{"compound": "zinc blende GeSi", "space_group": "#216", "system": "gold-for-silicon substitution, ordered model, charge -1, no free-carrier scattering, 1e20 defects/cm³", "method": "HSE06 (partly with r2SCAN force constants) + T-matrix and Boltzmann transport", "remark": "the same calculation in r2SCAN missed its lab check on dopants that give free carriers; rough, as its electronic state depends on the k-points; the real, disordered material conducts heat much less well; the force constants are rough", "mean phonon-defect scattering rate from the force-constant change alone (0.5 THz) [ns⁻¹]": 0.13, "mean phonon-defect scattering rate from the force-constant change alone (1 THz) [ns⁻¹]": 3.0, "mean phonon-defect scattering rate from the force-constant change alone (1.5 THz) [ns⁻¹]": 38, "mean phonon-defect scattering rate from the force-constant change alone (2 THz) [ns⁻¹]": 200, "mean phonon-defect scattering rate from the force-constant change alone (3 THz) [ns⁻¹]": 110, "mean phonon-defect scattering rate from the force-constant change alone (4 THz) [ns⁻¹]": 78}
{"compound": "4H-SiC", "space_group": "#186", "system": "lithium-for-silicon substitution, 4H polytype, quasi-cubic (k) Si site, charge -3, no free-carrier scattering, 1e20 defects/cm³", "method": "HSE06 (partly with r2SCAN force constants) + T-matrix and Boltzmann transport", "remark": "the same calculation in r2SCAN missed its lab check on dopants that give free carriers; the defect's scattering is probably a little low", "mean phonon-defect scattering rate from the force-constant change alone (2 THz) [ns⁻¹]": 0.15, "mean phonon-defect scattering rate from the force-constant change alone (3 THz) [ns⁻¹]": 0.80, "mean phonon-defect scattering rate from the force-constant change alone (4 THz) [ns⁻¹]": 2.9, "mean phonon-defect scattering rate from the force-constant change alone (6 THz) [ns⁻¹]": 120, "mean phonon-defect scattering rate from the force-constant change alone (8 THz) [ns⁻¹]": 110, "mean phonon-defect scattering rate from the force-constant change alone (12 THz) [ns⁻¹]": 130}
{"compound": "sapphire (Al₂O₃)", "system": "nickel-for-aluminum substitution, charge -1, 2 unpaired electrons, no free-carrier scattering, 1e20 defects/cm³", "method": "PBEsol (partly with r2SCAN force constants) + T-matrix and Boltzmann transport", "remark": "the same calculation in r2SCAN missed its lab check on dopants that give free carriers; the defect's scattering is probably a little low; leaves out scattering by the defect's spin or reorientation", "mean phonon-defect scattering rate from the force-constant change alone (2 THz) [ns⁻¹]": 0.086, "mean phonon-defect scattering rate from the force-constant change alone (3 THz) [ns⁻¹]": 0.45, "mean phonon-defect scattering rate from the force-constant change alone (4 THz) [ns⁻¹]": 1.6, "mean phonon-defect scattering rate from the force-constant change alone (6 THz) [ns⁻¹]": 13, "mean phonon-defect scattering rate from the force-constant change alone (8 THz) [ns⁻¹]": 28, "mean phonon-defect scattering rate from the force-constant change alone (12 THz) [ns⁻¹]": 79}